| Compound | Symmetry | Functional | Result |
|---|---|---|---|
| MnPtSb2Ti2 | R3m | DFT-r2SCAN | unscreened plasma energy of free electrons 1.69 eV; least unscreened plasma energy over polarisations 1.41 eV; lowest plasmon 16.20 eV; sunlight absorbed by an opaque piece 56 %; daylight through a 10 nm film 23 %; width of hyperbolic range 0.00 eV |
| Au6Ba2GaSi | Fm-3m | DFT-r2SCAN | unscreened plasma energy of free electrons 4.77 eV; lowest plasmon 10.63 eV; plasmonic quality −ε1/ε2 at 633 nm 0.55; sunlight absorbed by an opaque piece 39 %; daylight through a 10 nm film 58 %; mean interband ε2 from 800 to 2500 nm 31 |
| Al2InY | P4/mmm | DFT-r2SCAN | unscreened plasma energy of free electrons 6.01 eV; least unscreened plasma energy over polarisations 5.83 eV; lowest plasmon 13.75 eV; sunlight absorbed by an opaque piece 36 %; daylight through a 10 nm film 10 %; width of hyperbolic range 0.00 eV |
| La3Mg2Ni4 | C2/m | DFT-r2SCAN | unscreened plasma energy of free electrons 2.48 eV; least unscreened plasma energy over polarisations 1.91 eV; lowest plasmon 11.47 eV; plasmonic quality −ε1/ε2 at 633 nm 0.19; sunlight absorbed by an opaque piece 39 %; daylight through a 10 nm film 24 % |
| NPZr3 | Cmcm | DFT-r2SCAN | unscreened plasma energy of free electrons 3.14 eV; least unscreened plasma energy over polarisations 2.09 eV; lowest plasmon 18.87 eV; plasmonic quality −ε1/ε2 at 633 nm 0.08; sunlight absorbed by an opaque piece 43 %; daylight through a 10 nm film 25 % |
| AgIn3Pd4Sr2 | P-4m2 | DFT-r2SCAN | unscreened plasma energy of free electrons 4.77 eV; least unscreened plasma energy over polarisations 3.77 eV; lowest plasmon 10.10 eV; plasmonic quality −ε1/ε2 at 633 nm 1.3; sunlight absorbed by an opaque piece 30 %; daylight through a 10 nm film 47 % |
| Cu3LaPd9 | C2/m | DFT-r2SCAN | unscreened plasma energy of free electrons 3.41 eV; least unscreened plasma energy over polarisations 3.11 eV; lowest plasmon 8.09 eV; plasmonic quality −ε1/ε2 at 633 nm 0.11; sunlight absorbed by an opaque piece 40 %; daylight through a 10 nm film 24 % |
| Pt12Y3Zr | P4/mmm | DFT-r2SCAN | unscreened plasma energy of free electrons 4.11 eV; least unscreened plasma energy over polarisations 3.92 eV; lowest plasmon 12.94 eV; sunlight absorbed by an opaque piece 45 %; daylight through a 10 nm film 10 %; width of hyperbolic range 0.00 eV |